Computed values

With transition-state theory on optB88-vdW//r2SCAN+rVV10, we obtain for the reaction MoCl5 → MoCl4* + Cl* at a full inhibitor layer of octylphosphonic acid (bound by OctPO3H2 → PC8H18O3* + ½ H2; 5.4 per nm²) on bare W(110) slab (1.48 nm² periodic slab, gas held at 10 Pa) (remark: not checked against measurements; an inhibitor lifts off the surface, over an unknown barrier; each molecule is taken to wait as the bound ion; from a constrained structure, not a true saddle; includes a rearrangement of the surface; the inhibitors move aside, over an unknown barrier; the top may be a constrained point on the way into the layer; with estimated vibrations) a log10 of the reverse rate constant in s⁻¹ (400 °C) of -3.7 and a log10 of the reaction probability per collision (400 °C) of -11.6. Calculations on the reaction C5H7O2* + H2O → Hacac + OH* at a full inhibitor layer of acetylacetone (enol) (bound by Hacac → C5H7O2* + H*; 2.6 per nm²) on bare C54-TiSi2(001) (1.57 nm² cell, gas at 10 Pa) with transition-state theory on rev-vdW-DF2//r2SCAN+rVV10 (remark: r2SCAN+rVV10 missed its lab check on layers' densities and losses; a structure isn't fully relaxed; the slab has a lower form) yield a log10 of the reverse rate constant in s⁻¹ (250 °C) of 10.2, a Arrhenius activation energy of desorption of the gaseous product (250 °C) of 1.42 eV and a log10 of the rate constant of desorption of the gaseous product in s⁻¹ (250 °C) of 4.4. Calculations on the reaction Ru(EtCp)(dmpd) → C14H19Ru* + H* (by C-H scission; Ru(EtCp)(dmpd) = (2,4-dimethylpentadienyl)(ethylcyclopentadienyl)ruthenium) at a full inhibitor layer of 3-hexyne (bound by hexyne → C6H9* + ½ H2; 2.7 per nm²) on bare Cu(111) (1.48 nm² cell, gas at 10 Pa) with transition-state theory on r2SCAN+rVV10 (remark: not checked against measurements; a product has no bond to the surface, and might desorb; an unconfirmed saddle; the inhibitors move aside, over an unknown barrier; with estimated vibrations) yield a log10 of the reverse rate constant in s⁻¹ (250 °C) of 8.0. Calculations on the reaction [C3H7O]* + MoO2Cl2 → Cl* + [C3H7O]MoO2Cl at a full inhibitor layer of isopropanol (bound by iPrOH → C3H7O* + ½ H2; 5.0 per nm²) on clean (100) surface of TiN (1.78 nm² periodic slab, gas held at 10 Pa) with transition-state theory on optB88-vdW//r2SCAN+rVV10 (remark: not checked against measurements; from a constrained structure, not a true saddle; in the adsorbed product the ligand only bridges to the surface; the products lie above the transition state; the top may be a constrained point on the way into the layer; with estimated vibrations) yield a log10 of the reverse rate constant in s⁻¹ (400 °C) of 11.8. With transition-state theory on HSE06-D3(BJ)//r2SCAN+rVV10, we obtain for the reaction [C2H5S2]* + Ru(tmm)(CO)3 → [C2H5S2]Ru(tmm)(CO)2* + CO (Ru(tmm)(CO)3 = tricarbonyl(trimethylenemethane)ruthenium) at a full inhibitor layer of 1,2-ethanedithiol (bound by ethanedithiol + NH2* → C2H5S2* + NH3; 3.4 per nm²), less one molecule per cell, on amorphous Si3N4 with 4.3 NH2 and 4.3 NH per nm² (1.16 nm² cell, gas at 10 Pa) (remark: not checked against measurements; an unconfirmed saddle; its edge-sharing tetrahedra may be unusually reactive; one patch of a glass that a learned potential made; the reference layer relaxed to a lower form; the slab has a lower form; with estimated vibrations) a log10 of the reverse rate constant in s⁻¹ (250 °C) of 3.4 and a log10 of the reaction probability per collision (250 °C) of -16.0. With transition-state theory on ωB97M-V//r2SCAN+rVV10, we obtain for the reaction [C4H9S]* + Y(MeCp)3 → MeCp* + [C4H9S]Y(MeCp)2 (Y(MeCp)3 = tris(methylcyclopentadienyl)yttrium) at a full inhibitor layer of butanethiol (bound by BuSH + OH* → C4H9S* + H2O; 3.3 per nm²) on amorphous HfO2 with 6.7 OH per nm² (1.19 nm² cell, gas at 10 Pa) (remark: not checked against measurements; from a constrained structure, not a true saddle; in the adsorbed product the ligand only bridges to the surface; one patch of a glass that a learned potential made; with estimated vibrations) a log10 of the reverse rate constant in s⁻¹ (250 °C) of 5.8. With transition-state theory on rev-vdW-DF2//r2SCAN+rVV10, we obtain for the reaction MoCl5 → MoCl4* + Cl* at a full inhibitor layer of (dimethylamino)dimethyl(octyl)silane (bound by SiMe2(nOct)(NMe2) → SiC12H28N* + ½ H2; 2.6 per nm²) on bare Mo(110) slab (1.54 nm² periodic slab, gas held at 10 Pa) (remark: not checked against measurements; a product has no bond to the surface, and might desorb; each molecule is taken to wait as the bound ion; from a constrained structure, not a true saddle; with estimated vibrations) a log10 of the reverse rate constant in s⁻¹ (400 °C) of -1.5. Calculations on the reaction CoCp2 → C10H9Co* + H* (by C-H scission, and then H2O leaves to the gas, taking the surface's OH with it; CoCp2 = bis(cyclopentadienyl)cobalt) on disordered RuO2 layer on Ru(0001), with 3.8 OH per nm² (a model of ruthenium's native oxide) (1.57 nm² cell, gas at 10 Pa) with transition-state theory on r2SCAN+rVV10 (remark: this method missed its lab check on sticking probabilities; one patch of a glass that a learned potential made) yield a log10 of the reverse rate constant in s⁻¹ (250 °C) of 9.5 and a log10 of the reaction probability per collision (250 °C) of 0.0.